Calculated properties

SiH3(NMe2) adsorbed on bare zinc-blende ZnS(110), coverage 0.82 per nm², intact
functional: r2SCAN+rVV10
minimum N-Zn distance between adsorbate N and surface Zn: 2.16 Å
largest Δd(Si-N) on adsorption: 0.074 Å
largest Δd(C-N) on adsorption: 0.035 Å
largest Δd(Si-H) on adsorption: -0.012 Å